When substitutional mercury on the gallium site in TaPd9Ga2 (P4/mmm, No. 123) (substitution level 1/8) is calculated with r2SCAN meta-GGA, the ΔE_sub is 1.2 eV.
We ran DFT (PBEsol) on substitutional lithium on the copper site (site 1 of 3) in Mg2HfCu9 (R-3m, No. 166) (substitution level 1/36) and found that its ΔE_sub is 0.3 eV.
We ran PET-OMat-S (machine-learned potential) on Ag substituting for Zn in ZnAl2Se3Te (P1) (1 in 5) and found that its ΔE_sub is 1.2 eV.
We ran DFT-LDA on substitutional germanium on the silicon site (next to 3 Fe) in Zr3FeSi3 (C2/m, No. 12) (substitution level 1/18) (remark: doubtful: it includes the strain energy of another functional's geometry) and found that its ΔE_sub is 0.6 eV.
We ran DFT-LDA on Rb substituting for K (site 1 of 2) in KTe (P-62m) (1 in 18) (remark: doubtful: it includes the strain energy of another functional's geometry) and found that its ΔE_sub is 0.0 eV.
When substitutional antimony on the phosphorus site (next to 2 Co, 1 Fe and 1 P) in FeCoP4 (P2/m, No. 10) (substitution level 1/16) is calculated with r2SCAN meta-GGA, the ΔE_sub is 1.4 eV.
We ran r2SCAN+rVV10 on substitutional arsenic on the tin site in chalcopyrite CdSnP2 (I-42d, No. 122) (substitution level 1/8) and found that its ΔE_sub is 1.5 eV.
When substitutional carbon on the phosphorus site (next to 3 Al and 1 Ga) in ordered Ga2.5Al1.5N3P (Cm, No. 8) (substitution level 1/4) is calculated with HSE06 hybrid DFT (remark: doubtful: it includes the strain energy of another functional's geometry), the ΔE_sub is 0.6 eV.